Simulation summary

| Compound | Symmetry | Method | Remark | Spin moment of Mo [μB] |
|---|---|---|---|---|
| molybdenum pentafluoride | No. 12 | r2SCAN0 | - | 0.48 |
| molybdenum tribromide | No. 59 | GGA-PBEsol | - | 1.45 |
| delta-molybdenum mononitride | No. 186 | r2SCANh | - | 0.00 |
| molybdenum diiodide | No. 64 | PBE0 | it relaxed far from the starting structure | 0.00 |
| Mo2N | I41/amd | optB88-vdW | - | 0.00 |
| potassium red bronze (KMo3O9) | - | LAK | - | 0.00 |
| lacunar spinel GaMo4S8 | No. 216 | r²SCAN | - | 0.18 |
| Mo3Sb7 | Im-3m | revTPSS | - | 0.00 |
| molybdenum oxydichloride | No. 12 | r2SCAN+D4 | - | 0.34 |
| Mo5Ge3 | No. 193 | DFT-LDA | - | 0.00 |
| molybdenum sesquisulfide | No. 11 | BLYP | - | 0.00 |